According to r2SCAN meta-GGA, an In atom (bonded to 6 O at 2.11 to 2.47 Å) in melt-quenched amorphous InGaZnO$_{4}$ (quench rate 3 K/ps) (defect-free, melt-quenched sample 3) (remark: such values missed their lab check, which had only other elements; a learned potential made the glass) has a quadrupole coupling C_Q of ¹¹⁵In of -123 MHz and a field-gradient asymmetry η of 0.54.